According to r2SCAN+rVV10, a Mn atom occupying a Cu lattice site (Mn_Cu) in Cu2LaSb2S2O4 in Fmmm (substituted fraction x = 1/6) has a substitution energy of -1.8 eV.
According to DFT-PBEsol, a Sc atom occupying a Ta lattice site (Sc_Ta) in tantala in Cmmm (substituted fraction x = 1/12) (remark: doubtful) has a substitution energy of 3.1 eV.
According to DFT-r2SCAN, an Au atom occupying a Zn lattice site (Au_Zn) (site 1 of 2) in ZnInBr3 in P1 (substituted fraction x = 1/6) (remark: doubtful: it includes the strain energy of another functional's geometry) has a substitution energy of 2.6 eV.
According to DFT-PBEsol, Pb substituting for Ge (site 1 of 2) in Fe2AlGe in Pm-3m (1 in 8) has a substitution energy of 3.5 eV.
According to DFT-PBEsol, a Be atom occupying a Si lattice site (Be_Si) in diiron silicide in P-3m1 (substituted fraction x = 1/12) has a substitution energy of 1.0 eV.
At the DFT-PBEsol level, a Li atom occupying a Zn lattice site (Li_Zn) in ZnCuNiSr in R3m (substituted fraction x = 1/8) shows a substitution energy of 0.8 eV.
According to DFT-r2SCAN, a Sr atom occupying a Na lattice site (Sr_Na) in Na2B2Se7 in P-1 (substituted fraction x = 1/8) has a substitution energy of -1.3 eV.
According to r2SCAN+SOC, a Zr atom occupying a Ta lattice site (Zr_Ta) (site 1 of 2) in MoWTaP3 in P-6m2 (substituted fraction x = 1/6) has a substitution energy of -0.7 eV.
At the DFT-HSE06 level, a Fe atom occupying a Co lattice site (Fe_Co) in AlCuCoTa in P4mm (substituted fraction x = 1/8) shows a substitution energy of 0.7 eV.
According to DFT-r2SCAN, a La atom occupying a Ta lattice site (La_Ta) in 2H-tantalum disulfide (substituted fraction x = 1/8) (remark: doubtful: it includes the strain energy of another functional's geometry) has a substitution energy of 0.8 eV.
According to DFT-HSE06, an In atom occupying an Au lattice site (In_Au) (6-fold site) in Au3Ni3Te8 in R-3m (substituted fraction x = 1/6) has a substitution energy of -0.6 eV.
At the DFT-HSE06 level, a Ni atom occupying a Rh lattice site (Ni_Rh) in A15 RhCr3 in Pm-3n (substituted fraction x = 1/8) (remark: doubtful: the cells may differ in a second way, such as a distortion that only some of them made, so their differences needn't come from the stated change) shows a substitution energy of -0.3 eV.
At the PET-OMat-S (machine-learned potential) level, Cu substituting for Fe (next to 8 Fe) in D03 Fe3Ga in Fm-3m (1 in 24) shows a substitution energy of 0.5 eV.
According to optB88-vdW, a Sb atom occupying a Te lattice site (Sb_Te) (site 1 of 3) in MoW3S5Te3 in P3m1 (substituted fraction x = 1/9) (remark: doubtful: it includes the strain energy of another functional's geometry) has a substitution energy of 0.8 eV.
According to SOGGA, Zr substituting for Ta in Na2LiTaS4 in P-42m (1 in 4) has a substitution energy of 1.0 eV.
At the SOGGA11 level, a Co atom occupying a Si lattice site (Co_Si) in D88 pentatitanium trisilicide (substituted fraction x = 1/12) (remark: doubtful) shows a substitution energy of 1.5 eV.